Calculated properties

## InNb6Sn [Pm-3]
r2SCAN results
heat of formation: -0.14 eV/atom

## CdF6InLi [P42nm]
r2SCAN results
electric field gradient Vzz at In: 4.58 ×10²¹ V/m²
asymmetry parameter of the electric field gradient at In: 0.77
In quadrupolar coupling magnitude: 85.6 MHz
In NQR frequency ν_NQR (highest line): 13.6 MHz

## GeMn [P6/mmm]
r2SCAN results
remark: metallic, and in good metals electrons carry most of the heat
κe at 300 K (Wiedemann–Franz, PBEsol): 32 W m⁻¹ K⁻¹
Pugh's ratio B/G: 1.51
longitudinal speed of sound: 5.87 km s⁻¹
vt: 3.48 km s⁻¹
Debye sound velocity vD: 3.86 km s⁻¹
θ_Debye: 463 K
κL,min: 1.2 W m⁻¹ K⁻¹

## AmO12P4Rb2 [I-4]
r2SCAN results
magnetic moment: 0.37 μ_B/atom

## TlPaOBr4 [C2/m]
r2SCAN+rVV10 results
O quadrupolar coupling magnitude: 0.683 MHz
O NQR frequency ν_NQR (highest line): 0.203 MHz

## Ir3RuSi2 [Pmc21]
r2SCAN results
real part of the dielectric constant at a wavelength of 633 nm: 5.0
imaginary part of the dielectric function at 633 nm: 26

## FeMoO4 [P21/c]
r2SCAN+U results
me*: 13.00 m_0

## AgGa4Zn [P2/c]
r2SCAN results
ħω_p (intraband, unscreened): 7.43 eV
lowest of the three principal unscreened plasma energies: 6.40 eV
lowest plasmon frequency: 12.85 eV
plasmonic figure of merit −ε′/ε″ at 633 nm: 0.93
total solar absorptance of an opaque surface: 17 %
visible light transmittance of a 10 nm film: 10 %

## BaMg2Sr6 [C2/m]
r2SCAN results
remark: metallic, and in good metals electrons carry most of the heat
Pugh's ratio B/G: 1.65
longitudinal speed of sound: 3.00 km s⁻¹
vt: 1.74 km s⁻¹
Debye sound velocity vD: 1.93 km s⁻¹
θ_Debye: 157 K
κL,min: 0.27 W m⁻¹ K⁻¹

## F8Rb2W [Imm2]
r2SCAN results
electron effective mass along c: 8.7 m_0
electron effective mass along the a axis: 23 m_0

## Ag4CuO8Pd3 [C2/m]
r2SCAN+U results
cell volume per atom: 13.1 Å3/atom

## CuRh2O4 [I41/amd]
HSE06 results
largest eigenvalue of the hole effective mass tensor: 3.2 m_0
density of states effective mass of holes: 4.7 m_0
valence band effective density of states Nv at 300 K: 2.5e+20 cm⁻³

## Nd6O12Tc [R-3]
r2SCAN shifted to the HSE06 gap results
n∞: 2.18
high-frequency dielectric constant: 4.76
index of refraction n for 589 nm light: 2.26
long-wavelength Δn: 0.057
Δn(589 nm): 0.053
threshold energy for direct absorption of 1 per micrometer: 1.69 eV

## BaSr2Zn [I4/mmm]
r2SCAN results
shear modulus: 10.4 GPa
modulus of elasticity in tension: 25.4 GPa
Poisson coefficient: 0.22
mass density: 3.54 g/cm3
bulk modulus −V(∂P/∂V): 15.3 GPa
universal anisotropy index (5G_V/GR + KV/KR − 6): 0.28

## Cl6CsGeY [P312]
r2SCAN+rVV10 results
me*: 2.20 m_0

## Ag3Ga8InSe14 [Cm]
r2SCAN+rVV10 results
density of states effective mass for electrons: 0.59 m_0
effective density of states for electrons at T = 300 K: 1.1e+19 cm⁻³
energy offset of the second conduction band from the first: 0.42 eV
valence-band hole effective mass: 1.2 m_0
density of states effective mass of holes: 4.3 m_0
valence band effective density of states Nv at 300 K: 2.3e+20 cm⁻³

## AlI6O18Rb2 [R-3]
r2SCAN results
Bader partial charge averaged over Rb sites: 0.90 e
Bader partial charge averaged over Al sites: 2.61 e
Bader partial charge averaged over I sites: 2.74 e
Bader partial charge averaged over O sites: -1.16 e

## InSr [Pmma]
r2SCAN results
reflectivity for light of wavelength 450 nm: 64 %
reflectivity for light of wavelength 550 nm: 56 %
reflectivity for light of wavelength 633 nm: 54 %
reflectivity for light of wavelength 650 nm: 54 %

## Hf2Zn3Ga3 [Pmmm]
r2SCAN results
color coordinate L*: 79
color coordinate a*: -1
CIELAB b*: -2
CIELAB chroma C*: 2

## C20H16 [P-1]
r2SCAN+rVV10 results
VB1–VB2 splitting: 0.08 eV

## Ga5Rh9Sr4 [R-3m]
r2SCAN results
color coordinate L*: 81
color coordinate a*: -2
CIELAB b*: 4
CIELAB chroma C*: 5

## AcCuGa6 [P4/mmm]
r2SCAN results
electronic density of states N(EF) with SO coupling: 0.19 per eV per atom

## La3O6V [Cmc21]
HSE06 results
theoretical direct gap Eg^dir: 2.63 eV

## Au4MnPd [C2/m]
r2SCAN results
DOS at EF: 0.32 per eV per atom

## C7H6N2O3 [P21/c]
r2SCAN+rVV10 results
conduction-band effective mass along b: 1.3 m_0
me* (8° from c*): 16 m_0

## CoNi2Y [R-3m]
r2SCAN results
worst-axis resistivity scaling figure of merit ρ0 × λ: 18.3 ×10⁻¹⁶ Ω m²
spin polarization of the current: 39 %

## Rh5Zn2SiB2 [P4/mbm]
r2SCAN results
cell volume per atom: 12.1 Å3/atom

## CaCl5LiRb2 [Cmc21]
r2SCAN+rVV10 results
electron effective mass along the a axis: 0.55 m_0
electron effective mass along c: 1.1 m_0
conduction-band effective mass along b: 17 m_0

## GaTa2V2Se8 [Imm2]
r2SCAN results
C11: 125 GPa
C12: 26.5 GPa
C13: 40.3 GPa
C22: 103 GPa
C23: 40.1 GPa
C33: 101 GPa

## Ba2O5Rh [Pnma]
r2SCAN shifted to the HSE06 gap results
theoretical absorption onset relative to the band gap: 0.09 eV
threshold energy for direct absorption of 10 per micrometer: 1.88 eV
α_direct at λ = 589 nm: 22 per μm
ideal PCE at 0.5 μm absorber thickness (direct transitions only): 27.4 %

## FeO6TaTi [P42nm]
r2SCAN+U results
electric field gradient Vzz at Fe: -1.50 ×10²¹ V/m²
asymmetry parameter of the electric field gradient at Fe: 0.74
electric field gradient Vzz at Ti: -1.54 ×10²¹ V/m²
asymmetry parameter of the electric field gradient at Ti: 0.92
Ti quadrupolar coupling magnitude: 9.21 MHz
Ti NQR frequency ν_NQR (highest line): 1.79 MHz

## CrSb5Ti10 [I422]
r2SCAN results
magnetic moment: 0.00 μ_B/atom